Simulation summary

We ran r2SCAN on HSE06 geometries on the H_i–Sn_Ga pair in wurtzite GaN in P63mc (charge +1, spin 1/2, about Cs symmetry, nucleus: Sn with 3 N at 2.07 to 2.08 Å, part of the defect and with the most spin) (remark: this charge is never the stable one) and found that its net spin on the atom (in its Voronoi cell) is 0.386 electrons.
When Fe_Ta in orthorhombic SrBi2Ta2O9 in Cmc21 is calculated with DFT (r2SCAN) (remark: this charge state isn't settled), the distance from the Fe atom to its nearest neighbour, O (charge +3) is 1.75 Å, the displacement of the Fe atom from the lattice site (charge +3) is 0.32 Å, the distance from the Fe atom to its nearest neighbour, O (charge +2) is 1.79 Å and the displacement of the Fe atom from the lattice site (charge +2) is 0.37 Å.